Calculated properties

| Crystal | Space group | Theory | Bulk modulus B [GPa] | measured |
|---|---|---|---|---|
| α-GeTe | R3m | HSEsol, Reuss's bound, as under hydrostatic pressure | 39 | bulk modulus 49.9 GPa |